DFT results

BeTa2 (space group No. 140) by DFT-r2SCAN -> shear modulus 129 GPa, E-modulus 317 GPa
PbCaTe2 (space group No. 123) by DFT-r2SCAN -> shear modulus 25 GPa, E-modulus 62 GPa
Cr2InKO8 (space group No. 148) by DFT-r2SCAN -> shear modulus 22 GPa, E-modulus 51 GPa
AlCo4Fe3 (space group No. 229) by DFT-r2SCAN -> shear modulus 121 GPa, E-modulus 302 GPa
MoTiN2 (space group No. 194) by DFT-r2SCAN -> shear modulus 138 GPa, E-modulus 363 GPa
MgTi2O4 (space group I41/a) by r2SCAN+U -> shear modulus 66 GPa, E-modulus 176 GPa
RuBa3O6 (space group No. 14) by DFT-r2SCAN -> shear modulus 19 GPa, E-modulus 54 GPa
MnW2B2 (space group No. 127) by DFT-r2SCAN -> shear modulus 207 GPa, E-modulus 510 GPa